{"compound": "CuAuNi2", "space_group": "P4mm", "system": "Pd_Ni (12-fold site), site fraction 1/16", "method": "DFT-r2SCAN", "cell parameter a [Å]": 2.772, "lattice parameter c [Å]": 6.624, "avg. dopant–NN distance (12 neighbors) [Å]": 2.606, "change in average atomic volume [%]": 1.176}
{"compound": "Co4Nb4SiGe3", "space_group": "P-43m", "method": "DFT-HSE06", "incompressibility [GPa]": 210}
{"compound": "CoLaSb2(1 0 0) surface", "space_group": "P4/nmm", "system": "8.7-Å-thick slab", "method": "DFT-r2SCAN", "mean NN distance [Å]": 2.713, "height difference between the highest and lowest nuclei in the film [Å]": 7.138, "shortest interatomic distance d_min [Å]": 2.472}
{"compound": "PtLa2N2", "space_group": "Fmmm", "method": "SevenNet-l3i5 (machine-learned potential)", "V/N [Å3/atom]": 18}